DFT results

Compound & Space group & Method & Formation energy [eV per atom] & lab value \\
\hline
NbSb2Ta & I4/mmm, no. 139 & r2SCAN+rVV10 & -0.2 & - \\
MgW2O6 & Pmn21 & r2SCAN+U & -2.3 & - \\
BMn6Si & Pmc2_1, no. 26 & r²SCAN & -0.2 & - \\
Ni4Pd13Sn3 & Imma, no. 74 & r²SCAN & -0.3 & - \\
CuO4Sc2 & P4/mmm, no. 123 & r²SCAN & -2.6 & - \\
HfS5SnSr & Imma, no. 74 & r²SCAN & -1.3 & - \\
Mg3O5Zr & C2/m, no. 12 & r²SCAN & -3.2 & - \\
Bi2SnO4 & P42/mbc & r2SCAN+rVV10 & -1.2 & - \\
B2CO5 & Cmc21 & r²SCAN & -1.9 & - \\
rubidium ferrite & P4_2/mnm, no. 136 & r2SCAN+U & -1.7 & - \\
NbS3V & P-3c1, no. 165 & r2SCAN+rVV10 & -1.4 & - \\
B2Mg3Te6 & R-3c, no. 167 & r²SCAN & -0.2 & - \\
Mn3NiSi & P2_13, no. 198 & r²SCAN & -0.3 & - \\
iron arsenide & P6_3/mmc, no. 194 & r²SCAN & -0.1 & FeAs (westerveldite, Pnma): formation enthalpy = -43.51 kJ/mol (298.15 K) \\
AuO2Ru & P-42_1m, no. 113 & r²SCAN & -0.8 & - \\
Zn2FeScO5 & Pmc21 & r2SCAN+U & -2.3 & - \\
Ca3O5Sr2 & Immm, no. 71 & r²SCAN & -3.1 & - \\
In3N4Y & Pnma, no. 62 & r²SCAN & -0.5 & - \\
Mn2S4V & I4/mmm, no. 139 & r2SCAN+rVV10 & -1.0 & - \\
Sc2Ta2N & P4/nmm & r²SCAN & -0.8 & - \\
Bi2HfO6Pd & P2_1/c, no. 14 & r2SCAN+rVV10 & -1.9 & - \\
boron nitride & P6_3mc, no. 186 & HSE06+D3 & -1.4 & BN (phase not stated): formation enthalpy = -254.4 kJ/mol (298 K) \\
ScZnPS & P3m1 & r2SCAN+rVV10 & -1.3 & - \\
Pb4Po3Sr12Te13 & Im-3m, no. 229 & r2SCAN+rVV10 & -1.6 & - \\
CuMnOSe & P2_1/m, no. 11 & r2SCAN+rVV10 & -1.1 & - \\
N5Nb2SrTi & Cmcm, no. 63 & r2SCAN+rVV10 & -1.4 & - \\
BaCa2O3 & C2/m & r²SCAN & -3.0 & - \\
GaGeCO6 & P-1 & r2SCAN+rVV10 & -1.6 & - \\
beryllium diphosphide & I4_1/amd, no. 141 & r2SCAN+rVV10 & -0.3 & - \\
GaLaO2 & P2_1, no. 4 & r²SCAN & -2.7 & - \\
Fe4NiO16W3 & C2, no. 5 & r2SCAN+U & -1.9 & - \\
NO4RuW & C2, no. 5 & r2SCAN+rVV10 & -1.6 & - \\